Simulation summary

Task: estimate the HSE06 on r²SCAN+rVV10 geometries result for ZnO with 8.33% cation-site Cd doping in the layered-hexagonal (h-BN-type) phase, layers held planar (epitaxially strained to the (0001) plane of the wurtzite phase at -3% biaxial strain, single Zn₄₄Cd₄O₄₈ SQS) (remark: not checked against measurements).
Answer: energy difference from the wurtzite film, E − E_film(wurtzite) 363.0 meV per formula unit

Task: estimate the HSE06 on r²SCAN+rVV10 geometries result for layered hexagonal AlN co-doped with 8.33 cat% Ca and 8.33 cat% Zr, held flat (epitaxially strained to the (0001) plane of the wurtzite phase at -3% biaxial strain, single Al₄₀Ca₄Zr₄N₄₈ SQS) (remark: not checked against measurements).
Answer: energy difference from the wurtzite film, E − E_film(wurtzite) 573.6 meV per formula unit

Task: estimate the r²SCAN+rVV10 result for layered hexagonal AlN co-doped with 16.7 cat% Mg and 16.7 cat% Ti, held flat (epitaxially strained to the (0001) plane of the wurtzite phase at -2% biaxial strain, single Al₃₂Mg₈Ti₈N₄₈ SQS) (remark: not checked against measurements).
Answer: energy difference from the wurtzite film, E − E_film(wurtzite) 409.3 meV per formula unit